Calculated properties

Calculations on rhombohedral Nb7Pt6 [#166] with revPBE (remark: doubtful: it includes the strain energy of another functional's geometry) yield an energy of formation of -0.4 eV/atom.
Calculations on rhombohedral CdHgSTe [#160] with r2SCAN yield an energy of formation of -0.4 eV/atom.